DFT results

Q: What does DFT (PBE) give for Li3Si [P63/mmc]?
A: The ΔEf is -0.15 eV/atom.

Task: estimate the DFT (PBE) result for the Li-Ni-Sn compound LiNi₂Sn [Fm3̄m, No. 225].
Answer: ΔEf -0.27 eV/atom

Task: estimate the DFT (PBE) result for Ti₂NiAs₂ (titanium nickel arsenide) [P6₃/mmc, No. 194].
Answer: ΔEf -0.77 eV/atom

Task: estimate the r²SCAN+rVV10 result for Heusler MnNi₂Ge.
Answer: ΔEf -0.30 eV/atom

Task: estimate the DFT (PBE) result for the Hf-Ta-Mo compound HfTaMo₄ [F4̄3m, No. 216].
Answer: ΔEf -0.07 eV/atom

Task: estimate the DFT (r2SCAN) result for Li₄TeO₅ [P1̄, No. 2].
Answer: ΔEf -1.91 eV/atom

Q: What does hybrid DFT (HSE06) give for TlGaO2 [I-42d]?
A: The ΔEf is -1.40 eV/atom.

Q: What does r²SCAN+rVV10 give for Rb₂AuBr₄ (rubidium gold bromide) [P2/m, No. 10]?
A: The ΔEf is -1.21 eV/atom.

Task: estimate the DFT (r2SCAN) result for LaYO3 [R-3].
Answer: ΔEf -3.72 eV/atom

Task: estimate the DFT (r2SCAN) result for the Ti-V-Co compound Ti₂VCo [F4̄3m, No. 216].
Answer: ΔEf 0.02 eV/atom

Task: estimate the r²SCAN+rVV10 result for RuBaO₂N [Cmcm, No. 63].
Answer: ΔEf -1.36 eV/atom

Task: estimate the DFT (PBEsol) result for the Nb-V-Al compound NbV₂Al [Fm3̄m, No. 225].
Answer: ΔEf -0.14 eV/atom

Q: What does DFT (PBEsol) give for antiperovskite GaCr₃N [Pm3̄m, No. 221]?
A: The ΔEf is -0.35 eV/atom.

Q: What does DFT (r2SCAN) give for MnNi₇H₂ (manganese nickel hydride) [Fm3̄m, No. 225]?
A: The ΔEf is -0.04 eV/atom.

Task: estimate the r²SCAN+U+rVV10 result for Ra₂CrWO₆ (radium chromium tungsten oxide) [I4/mmm, No. 139].
Answer: ΔEf -2.67 eV/atom

Q: What does DFT (r2SCAN) give for K₂NaTaSe₆ (potassium sodium tantalum selenide) [P4̄2m, No. 111]?
A: The ΔEf is -0.95 eV/atom.

Q: What does r²SCAN+rVV10 give for SrBiO3 [I4/m]?
A: The ΔEf is -2.02 eV/atom.

Q: What does DFT (r2SCAN) give for MnCo4P [Cmcm]?
A: The ΔEf is -0.21 eV/atom.

Task: estimate the r²SCAN+U result for CCTO (Ti₄Cu₃CaO₁₂).
Answer: ΔEf -2.59 eV/atom

Q: What does DFT (PBE) give for the Ru-Rh-Pd compound RuRh₂Pd₅ [P4/mmm, No. 123]?
A: The ΔEf is 0.01 eV/atom.

Task: estimate the vdW-DF3-opt2 result for Na₃Cd₂Cl₇ (sodium cadmium chloride) [R3̄m, No. 166].
Answer: ΔEf -1.50 eV/atom

Q: What does DFT (PBE) give for the Nb-Rh compound Nb₉Rh [P4/m, No. 83]?
A: The ΔEf is -0.12 eV/atom.

Task: estimate the DFT (r2SCAN) result for SrNbF7 [P21/m].
Answer: ΔEf -3.73 eV/atom

Task: estimate the DFT (PBE) result for Ti3Ni4 [R-3].
Answer: ΔEf -0.42 eV/atom